Computed values

r2SCAN predicts that Sc2Ru3Ga3 [Pmmm] has a states at the Fermi level per eV per atom of its element (Sc 3d) of 0.37, a states at the Fermi level per eV per atom of its element (Ru 4d) of 0.62, a states at the Fermi level per eV per atom of its element (Ga 4s) of 0.059 and a states at the Fermi level per eV per atom of its element (Ga 4p) of 0.22.

r2SCAN predicts that cubic PtBiAs [P2₁3] has a states at the Fermi level per eV per atom of its element (Pt 5d) of 0.055, a states at the Fermi level per eV per atom of its element (Bi 6s) of 0.012, a states at the Fermi level per eV per atom of its element (Bi 6p) of 0.12, a states at the Fermi level per eV per atom of its element (As 4s) of 0.016 and a states at the Fermi level per eV per atom of its element (As 4p) of 0.12.

r2SCAN predicts that orthorhombic LaFeSb₂ [Pmma] has a states at the Fermi level per eV per atom of its element (La 5d) of 0.34, a states at the Fermi level per eV per atom of its element (La 4f) of 0.074, a states at the Fermi level per eV per atom of its element (Fe 3d) of 0.70, a states at the Fermi level per eV per atom of its element (Sb 5s) of 0.018 and a states at the Fermi level per eV per atom of its element (Sb 5p) of 0.17.

r2SCAN gives orthorhombic PdAu₃Zn₄ [Pmma] a states at the Fermi level per eV per atom of its element (Pd 4d) of 0.20, a states at the Fermi level per eV per atom of its element (Au 5d) of 0.061 and a states at the Fermi level per eV per atom of its element (Zn 3d) of 0.006.

r2SCAN gives MgRhAuIn [P4mm] a states at the Fermi level per eV per atom of its element (Rh 4d) of 0.55, a states at the Fermi level per eV per atom of its element (Au 5d) of 0.077, a states at the Fermi level per eV per atom of its element (In 5s) of 0.074 and a states at the Fermi level per eV per atom of its element (In 5p) of 0.30.

r2SCAN predicts that rhombohedral CuNi₆S₈ [R3̄] has a states at the Fermi level per eV per atom of its element (Cu 3d) of 0.081, a states at the Fermi level per eV per atom of its element (Ni 3d) of 0.36 and a states at the Fermi level per eV per atom of its element (S 3p) of 0.26.

r2SCAN gives Ti2Pd8Au [C2/m] a states at the Fermi level per eV per atom of its element (Ti 3d) of 1.13, a states at the Fermi level per eV per atom of its element (Pd 4d) of 0.29 and a states at the Fermi level per eV per atom of its element (Au 5d) of 0.17.

r2SCAN predicts that trigonal Ba₆Ir₂Au [P3̄1m] has a states at the Fermi level per eV per atom of its element (Ba 5d) of 0.48, a states at the Fermi level per eV per atom of its element (Ir 5d) of 0.14 and a states at the Fermi level per eV per atom of its element (Au 5d) of 0.015.

r2SCAN gives orthorhombic Ba₃In₂Ga₂ [Immm] a states at the Fermi level per eV per atom of its element (Ba 5d) of 0.18, a states at the Fermi level per eV per atom of its element (In 5s) of 0.007, a states at the Fermi level per eV per atom of its element (In 5p) of 0.20, a states at the Fermi level per eV per atom of its element (Ga 4s) of 0.005 and a states at the Fermi level per eV per atom of its element (Ga 4p) of 0.16.

r2SCAN gives cubic LiRh₂Ge [Fm3̄m] a states at the Fermi level per eV per atom of its element (Rh 4d) of 0.36, a states at the Fermi level per eV per atom of its element (Ge 4s) of 0.028 and a states at the Fermi level per eV per atom of its element (Ge 4p) of 0.15.

r2SCAN predicts that orthorhombic ZrTaMo₂ [Imm2] has a states at the Fermi level per eV per atom of its element (Zr 4d) of 0.56, a states at the Fermi level per eV per atom of its element (Ta 5d) of 0.69 and a states at the Fermi level per eV per atom of its element (Mo 4d) of 0.70.

r²SCAN+rVV10 predicts that tetragonal CsRhIrSb₂ [I4̄m2] has a states at the Fermi level per eV per atom of its element (Rh 4d) of 0.25, a states at the Fermi level per eV per atom of its element (Ir 5d) of 0.27, a states at the Fermi level per eV per atom of its element (Sb 5s) of 0.009 and a states at the Fermi level per eV per atom of its element (Sb 5p) of 0.32.